First-principles data

trigonal Sn₂NbMo₂S₁₀ (space group #164) by LDA (remark: doubtful: it includes the strain energy of another functional's geometry) => energy of formation -0.73 eV per atom
hexagonal NdAuPb (space group #186) by SevenNet-0 (machine-learned potential) => energy of formation -0.67 eV per atom
cubic hafnium(IV) oxide by LDA => energy of formation -4.00 eV per atom [expt.: HfO2 (monoclinic, P21/c): formation enthalpy -1113 kJ/mol (298 K)]
rhombohedral SbBP₂ (space group #160) by PET-OMat-S (machine-learned potential) => energy of formation 0.21 eV per atom
monoclinic Mg₂SiGeO₆ (space group #8) by SevenNet-l3i5 (machine-learned potential) => energy of formation -2.44 eV per atom
trigonal K₄Au₆S₅ (space group #157) by GGA-PBEsol => energy of formation -0.58 eV per atom
Rb2NiV2O7 (space group P21212) by PBE+U => energy of formation -2.23 eV per atom
TaNb2VO10 (space group Pm) by MS2 (remark: doubtful: it includes the strain energy of another functional's geometry) => energy of formation -2.67 eV per atom
monoclinic Cd₃HgZn₂Te₆ (space group #8) by GGA-PBE => energy of formation -0.39 eV per atom
trigonal In₂Al₄N₃Sb₃ (space group #156) by rVV10 => energy of formation -0.27 eV per atom
orthorhombic MnPtNi₆ (space group #25) by r²SCAN (remark: doubtful: it includes the strain energy of another functional's geometry) => energy of formation -0.10 eV per atom
rhombohedral NiFeOS (space group #160) by GGA-PBEsol (remark: doubtful) => energy of formation -0.49 eV per atom